First-principles data

crystal, system, method, remark, result
InAs (space group F-43m) doped with 5.6×10²⁰ cm⁻³ Te occupying 3.12% of the As sublattice, "non-SOC calculation, ordered array of charge-neutral dopants, undoped r2SCAN+rVV10 cell parameters", HSE06 on r2SCAN geometries, not checked against measurements, "M_rms·V_cell for dopant scattering of electrons (q = 0.90 Å⁻¹, states 1.27 eV from Ec) 48 eV Å³"
InGaZnO4 with an amorphous structure, "O atom (bonded to 3 In at 2.04 to 2.10 Å), undefected host, quenched structure no. 4", r2SCAN with semicore states, such values missed their lab check; a learned potential made the glass, ¹⁷O NMR quadrupolar coupling parameter C_Q 5.02 MHz
"OH-terminated disordered RuO2 layer on Ru(0001) at 3.8 OH/nm², modelling native ruthenium oxide", "reaction HfCl4 → HfCl3* + Cl* at a full inhibitor layer of bis(dimethylamino)dimethylsilane (bound by SiMe2(NMe2)2 + H* → SiC4H12N* + C2H7N; 1.9 per nm²), less one molecule per cell,, 10 Pa gas pressure, 1.57 nm² cell", transition-state theory on rev-vdW-DF2//r2SCAN+rVV10, not checked against measurements; its electronic state is in doubt; one patch of a glass that a learned potential made; with estimated vibrations, "Arrhenius activation energy for reaction from the adsorbed state (250 °C) 0.08 eV; log10 of the first-order rate constant for reaction of the adsorbed species, in s⁻¹, at 250 °C 12.4; log10 of the reverse rate constant in s⁻¹ at 250 °C 3.8; log10 of the fraction of impinging molecules that react at 250 °C 0.0"
gas-phase reaction SiH3Cl + NH3 → SiH2Cl(NH2) + H2, -, PBE0-D3(BJ), -, imaginary frequency of the transition state (absolute value) 1443 cm-1; breaking N-H bond length in the transition state 1.234 Å; breaking Si-H bond length in the transition state 1.815 Å; H-H distance of the forming bond at the TS 1.120 Å; length of the incipient Si-N bond at the first-order saddle point 1.847 Å